Calculated properties

Ti6VSiC4 (P-6m2) / SevenNet-l3i5 (machine-learned potential) / bulk modulus: 175 GPa
CsCl-type YAu / GGA-PBE / bulk modulus: 85 GPa
tetragonal magnesium lead sulfide (MgPbS$_2$) (P4/mmm) / PET-OMat-S (machine-learned potential) / bulk modulus: 59 GPa
rock-salt ScAs (Fm-3m) / GGA-PBE / bulk modulus: 86 GPa
hexagonal lutetium indium gallium oxide (Lu$_2$InGaO$_6$) (P$\bar{6}$m2) / GGA-PBEsol / bulk modulus: 170 GPa
Co2RuPtCu4 (P4mm) / SevenNet-0 (machine-learned potential) / bulk modulus: 168 GPa
tetragonal Pt$_2$NBr (P$\bar{4}$m2) / GGA-PBEsol / bulk modulus: 138 GPa
orthorhombic indium gallium aluminum antimonide (In$_3$Ga$_2$AlSb$_6$) (C222) / PET-OMAD-S (machine-learned potential) / bulk modulus: 43 GPa